{"compound": "CoFe2Mn", "space_group": "Imm2, No. 44", "system": "(0 1 0) surface plane, 6.0 Å slab", "method": "DFT (PBE)", "surface energy γ [J/m2]": 2.45}
{"compound": "YScIn2N4", "space_group": "C2/m", "system": "(010) surface, 8.4 Å film", "method": "DFT (PBE)", "surface energy γ [J/m2]": 1.89}
{"compound": "NiCoFe", "space_group": "P3m1, No. 156", "system": "(11-20) surface plane, 3.8 Å slab", "method": "DFT (PBE)", "surface energy γ [J/m2]": 2.27}
{"compound": "ilmenite-type SnMgO3", "space_group": "R-3, No. 148", "system": "(11-20) surface plane, 10.5 Å slab", "method": "r²SCAN+D3(BJ)", "remark": "doubtful: it includes the strain energy of another functional's geometry", "surface energy γ [J/m2]": 2.01}
{"compound": "chalcopyrite GaCuTe2", "system": "(1 1 0) surface plane, 8.5 Å slab", "method": "PBEsol+D3(BJ)", "remark": "doubtful: it includes the strain energy of another functional's geometry", "surface energy γ [J/m2]": 0.67}
{"compound": "SiO2", "space_group": "Pna2_1, No. 33", "system": "(0 1 0) surface plane, 14.2 Å slab", "method": "DFT (PBE)", "surface energy γ [J/m2]": 1.87, "measured": "SiO2 (phase not stated): mean surface energy = 0.287 J/m²"}
{"compound": "orthorhombic NiGe", "space_group": "Pnma, No. 62", "system": "(0 0 1) surface plane, 8.6 Å slab", "method": "DFT (LDA)", "remark": "doubtful: it includes the strain energy of another functional's geometry", "surface energy γ [J/m2]": 1.78}
{"compound": "Ta2AsP", "space_group": "Imm2, No. 44", "system": "(0 1 0) surface plane, 3.4 Å slab", "method": "SevenNet-l3i5 (machine-learned potential)", "surface energy γ [J/m2]": 1.56}